DFT results

Compound; Space group; Method; Bulk modulus [GPa]
C5H4O3N2S2; P-1, no. 2; r2SCAN+rVV10; 23
Nb5Mn4Pd; C2, no. 5; DFT (r2SCAN); 145